Simulation summary

At the r²SCAN+rVV10 level, GaEt3 adsorbed on Si(100)-(2×1), with one NH2 and one H on each dimer, and every NH2 on the same side of the row (coverage 0.85 per nm², intact) shows a closest bonding distance of adsorbate Ga to surface N of 2.17 angstrom and a largest change in Ga-C bond length on adsorption of 0.032 angstrom.